HfSiO4 in I41/amd, No. 141, Y incorporated on the Hf sublattice complexed with Ti incorporated on the Hf sublattice | HSE06 | transition level above valence band (+1/0) 0.43 eV | transition level below conduction band (+1/0) 6.81 eV | transition level above valence band (0/-1) 0.49 eV | transition level below conduction band (0/-1) 6.76 eV | transition level above valence band (-1/-2) 4.13 eV | transition level below conduction band (-1/-2) 3.11 eV
Ba2Nb2O7 in Cmc21, No. 36, W incorporated on the Nb sublattice, Wyckoff site 4a, x = 0, y = 0.34, z = 0.45 | HSE06 (remark: further charges may be stable) | transition level above valence band (+1/0) 3.88 eV | transition level below conduction band (+1/0) 0.38 eV | transition level above valence band (0/-1) 3.93 eV | transition level below conduction band (0/-1) 0.33 eV
Ba2BiInS5 in Cmc21, No. 36, Sn incorporated on the Bi sublattice | HSE06 | transition level above valence band (+1/-1) 1.37 eV | transition level below conduction band (+1/-1) 0.90 eV
GaAl2N3 in Cm, No. 8, Si incorporated on the Ga sublattice, Wyckoff site 2a, x = 0, y = 0, z = 0 | r2SCAN with HSE06 band edges | transition level above valence band (+1/0) 4.63 eV | transition level below conduction band (+1/0) 0.05 eV
monoclinic Ba2TiO4, K incorporated on the Ba sublattice, 4e (0.31, 0.16, 0.07) | HSE06 (remark: further charges may be stable) | transition level above valence band (+1/-1) 1.04 eV | transition level below conduction band (+1/-1) 4.72 eV
SrCa5O6 in C2/m, No. 12, Li incorporated on the Sr sublattice | DD-RSH-CAM | transition level above valence band (0/-1) 1.79 eV | transition level below conduction band (0/-1) 5.12 eV
ZnTe in F-43m, No. 216, Cl incorporated on the Te sublattice complexed with Al incorporated on the Zn sublattice | HSE06 (remark: the host may rearrange around Al_Zn–Cl_Te(0); Al_Zn–Cl_Te can rearrange into a lower defect) | transition level above valence band (+2/0) 1.35 eV | transition level below conduction band (+2/0) 0.88 eV
wurtzite ZnO in P63mc, vacancy of O next to a vacancy of Zn | PBE0 | transition level above valence band (+2/+1) 0.40 eV | transition level above valence band (+1/0) 0.81 eV
Ti2RhIrAs2 in Pm, No. 6, missing As atom, crystallographic site 1b, atomic coordinates (0.12, 0.5, 0.88) | r2SCAN with HSE06 band edges (remark: further charges may be stable) | transition level above valence band (-2/-3) 1.28 eV | transition level below conduction band (-2/-3) 0.44 eV
θ-Al2O3, N incorporated on the O sublattice complexed with Mg incorporated on the Al sublattice | PBE0 (remark: Mg_Al–N_O(+3) has rearranged away from the named sites; the host may rearrange around Mg_Al–N_O(+3)) | transition level above valence band (+3/+2) 0.77 eV
monoclinic ZrO2 in P21/c, Al on Zr's site next to Y on Zr's site | PBE0 (remark: the host may rearrange around Al_Zr–Y_Zr(0)) | transition level above valence band (0/-2) 1.91 eV
ordered CaHf0.5Zr0.5O3 in P21/c, No. 14, H interstitial | r2SCAN with HSE06 band edges (remark: further charges may be stable) | transition level above valence band (+1/-1) 4.31 eV | transition level below conduction band (+1/-1) 1.55 eV
LiMg2InSe4 in Pmn21, No. 31, N incorporated on the Se sublattice, Wyckoff site 2a, x = 0, y = 0.83, z = 0.12 | HSE06 | transition level above valence band (0/-1) 0.99 eV | transition level below conduction band (0/-1) 2.12 eV
Sr3CaHf4O12 in Pm, Eu on Ca's site | r2SCAN with HSE06 band edges (remark: Its formation energy is below zero at every Fermi level, so either the crystal takes up this defect in bulk, or a competing phase that would limit it isn't listed) | transition level above valence band (+1/0) 3.05 eV | transition level below conduction band (+1/0) 2.86 eV
Sr2CuO2Br in R-3m, No. 166, H interstitial | r2SCAN with HSE06 band edges | transition level above valence band (+1/0) 2.00 eV | transition level below conduction band (+1/0) 2.18 eV | transition level above valence band (0/-1) 2.75 eV | transition level below conduction band (0/-1) 1.43 eV
zinc blende ZnSe, Cl incorporated on the Se sublattice complexed with Al incorporated on the Zn sublattice | HSE06 (remark: the host may rearrange around Al_Zn–Cl_Se(0)) | transition level above valence band (+2/0) 2.07 eV | transition level below conduction band (+2/0) 0.35 eV